pyrochlore lead metastannate, at 6 GPa | DFT-HSE06 | density of states within about 0.4 eV of the Fermi energy 0.329 states/eV per atom
Ca₃CrN₃ in Cmcm | SCAN+rVV10 | density of states within about 0.4 eV of the Fermi energy 0.205 states/eV per atom | spin polarization near the Fermi level 56.22 % | maximum atom-resolved spin moment 0.841 Bohr magnetons